First-principles data

Formula; Symmetry; Case; Method; Energy relative to the unstrained cell [meV/atom]; Mean in-plane stress, positive in tension [GPa]
Pb3SSe2; P-3m1; +1.5% biaxial strain in the (0001) plane, other dimensions held; DFT-LDA; 4.860; 1.921
Nb2Y5O12; C2/m; -2% biaxial strain in the (001) plane; MACE-MPA-0 (machine-learned potential); 9.573; -5.789